First-principles data

crystal & space group & case & functional & remark & result \\
\hline
the reaction BH3* → BH2* + H* on Mo(321) precovered with 3.6 N(CH3)2 per nm² & - & 1.11 nm² cell & rev-vdW-DF2 & this method missed its lab check on clean surfaces' barriers; the layer rearranges into a higher form than its reference, and a lower one may exist & reverse activation barrier from the separately adsorbed products 0.57 eV \\
the reaction Ru(Cp)* → Ru* + (Cp)* on Al-terminated RuAl(100) precovered with 7.4 Al per nm² & - & 1.07 nm² cell & rev-vdW-DF2 & this method puts whole depositions too far uphill & ΔE_rxn (species adsorbed separately) 1.69 eV \\
(Ca, Ge)-codoped w-GaN with Ca on 4.17% and Ge on 4.17% of cation sites & - & no applied stress, one SQS realization with cell contents Ga₄₄Ca₂Ge₂N₄₈, uniformly poled (one domain) & LDA & not checked against measurements & stiffness tensor element c11 343 GPa; stiffness tensor element c12 135 GPa; stiffness tensor element c13 104 GPa; stiffness tensor element c33 375 GPa; stiffness tensor element c44 89 GPa \\
a-InGaZnO₄ cooled at a rate of 3 × 10¹² K/s & - & O atom (bonded to 1 In and 3 Zn at 1.85 to 2.13 Å), melt-quench model no. 6, without defects & LAK on r2SCAN geometries & such values missed their lab check; a learned potential made the glass; the sign means little, as η is near 1 & NQCC C_Q for ¹⁷O 2.60 MHz \\
HF₂⁻/NH₄⁺ etching of the Si-H bond of SiF₃-H in water & - & explicit solvation by 3 extra waters, 1 molar etchant in preassociated form, associative channel, distinct from the lowest channel identified & ωB97M-V/C-PCM//B3LYP-D4 & this method missed its lab check; rough, as a constrained structure stands in for a saddle & free energy of activation ΔG_act (25 °C, max. rise from reactants or any prior minimum) 34.1 kJ mol⁻¹ \\
In-Ga-Zn oxide (amorphous, 2:1:2 metal atomic ratio) & - & O atom (bonded to 1 In, 1 Ga and 2 Zn; 3.38 Å from the defect) at interstitial H (charge -1; as a hydroxyl; nearest metals In at 2.7 Å, Zn at 2.7 Å, Zn at 2.7 Å, Ga at 2.9 Å and Zn at 3.0 Å) & HSE06 on r2SCAN geometries & such values missed their lab check; a learned potential made the glass; metals trap two of the electrons, and in HSE06 such forms are almost never as stable as charge +1; includes a lasting rearrangement of the glass & NQCC C_Q for ¹⁷O -3.89 MHz \\
gaseous Ir(PH2)F5 & - & - & ωB97X-D3(BJ) & spin-contaminated; a ground state's spin is unsure; a species has a lower, rearranged form & net dipole moment 7.97 D \\
SiH₃CH₃* on Si-terminated Mo₃Si(110) precovered with 8.9 Si*/nm² & - & surface cell area 1.35 nm² & optB88-vdW//rev-vdW-DF2 & the same calculation in rev-vdW-DF2 missed its lab check on clean surfaces & adsorption energy (negative values indicate binding) -0.47 eV \\
the aqueous cleavage of the Si-N bond of Si(NHSiH3)(OH)2-NHSiH3 (a cluster model of silicon nitride) by HF with H3O⁺ & - & 3 further explicit waters, etchant at 1 mol/L, its parts already together, associative path & PBE0-D3(BJ)/SMD//B3LYP-D4 & this method missed its lab check; rough, as its top isn't a saddle; ωB97M-V's Si-N barriers are far below those from measured etch rates & free energy of activation ΔG_act (25 °C, max. rise from reactants or any prior minimum) 32.5 kJ mol⁻¹; log₁₀(k_TST/s⁻¹) per bond (25 °C, [preassociated etchant] = 1 M) 7.1 \\
single Re atom on S-deficient freestanding monolayer GaS, one S atom removed from the top surface & - & - & r2SCAN+rVV10 & this method missed its lab check & depth of the deepest binding site below the free-atom energy (positive if bound) 6.51 eV; energy relative to bulk Re at its deepest site 1.45 eV; ΔE_min (ref. adatom on pristine sheet) -6.14 eV \\
pristine SrO-terminated (001) facet of SrTiO₃ in its tetragonal phase & - & etch step CF4(g) → CF3 (on 1 O and 1 Sr) + F (on 4 Sr and 1 Ti), with the surface's Ti-O, Sr-O and Sr-O parted (CF4 breaking its C-F bond), 1.21 nm² surface cell & transition-state theory on r2SCAN+rVV10 & not checked against measurements & log10 of the reaction rate per free site (s⁻¹) from the gas at 1 Torr and 25 °C -18.4; log10 of the reaction rate per free site (s⁻¹) from the gas at 1 Torr and 250 °C -9.5; log10 of the reaction rate per free site (s⁻¹) from the gas at 1 Torr and 600 °C -4.5; log10 of the unimolecular rate constant in s⁻¹ at 25 °C, adsorbed state to transition state -12.6; log10 of the unimolecular rate constant in s⁻¹ at 250 °C, adsorbed state to transition state -2.0; log10 of the unimolecular rate constant in s⁻¹ at 600 °C, adsorbed state to transition state 3.7 \\
ligand dissociation step CoO(Me-amd)(ad) → CoO(ad) + Me-amd(ad) on cobalt (0001) & - & Me-amd: N,N'-dimethylacetamidinate & optB88-vdW//rev-vdW-DF2 & the same calculation in rev-vdW-DF2 missed its lab check; the saddle has no imaginary mode on a rigid slab & forward activation barrier from the adsorbed reactant 0.80 eV \\
otherwise bare InP(110) & - & reaction H2(g) + Cl* → H* + HCl(g) (exchange with a surface group; the molecule's H atom bonds to the surface group's Cl atom, and the rest of the molecule stays on the surface) at a surface In atom, H bonded to a neighbouring P, A = 1.47 nm² per cell & r2SCAN+rVV10 & that state lies past the path's highest saddle & ΔZPE_ads before reaction 0.07 eV \\
cleavage of the Ge–H bond in the Ge(SiH₃)₃–H cluster model of SiGe by NH₂O⁻ in aqueous solution & - & microsolvated by 3 extra waters, 1 mol/L etchant, associative route & r2SCAN-D4/SMD//B3LYP-D4 & this method missed its lab check & ΔG of the reactant complex vs. separated reactants (25 °C) 27.9 kJ mol⁻¹; Gibbs free energy of the first transition state (Ge-O bond formation) relative to the separated reactants at 25 °C 90.3 kJ mol⁻¹; ΔGIM relative to the sum of the isolated reactants (adduct intermediate, T = 25 °C) 79.8 kJ mol⁻¹; ΔG‡ of TS2 (Ge–H scission with H transfer, 25 °C) measured from the separated reactants 115.8 kJ mol⁻¹; relative Gibbs energy of the post-reaction complex (25 °C, separated reactants as zero) 40.9 kJ mol⁻¹ \\
zincblende GaP & #216 & O_P-O_P complex, charge +2, C2v symmetry, local vibrational mode: the 3rd highest of 6 found about its light atoms, shared by the defect's O and O & r²SCAN & may lie within the host's longitudinal optical band & change in harmonic vibrational wavenumber when oxygen-18 replaces both oxygen-16 atoms of the defect -16.8 cm-1 \\
hydroxyl-covered (0001) face of alpha-Al₂O₃ bearing 15.3 bridged OH groups per square nanometre & - & C atom (in C4H10AlO2; bonded to 3 H and C; one of 2 alike) of the adsorbed product of the step O-AlMe(OiPr)* + H2O2 → O-Al(OMe)(OiPr)* + H2O (earlier: AlMe2(OiPr) monomer binds at O-H and loses Me as CH4), surface coverage 0.73 nm⁻² & PBEsol ΔSCF on r2SCAN+rVV10 geometries & not checked against measurements; the product may have lower forms & C 1s core-level shift (CLS) referenced to the C atom with 3 H and one C as neighbors in an isolated AlMe2(OiPr) molecule -1.41 eV \\